First-principles data

cubic Cl6 Cs2 Cu1 Sb1 (space group Fm3̄m) was studied in HSEsol, where its enthalpy of formation equals -1.40 eV per atom.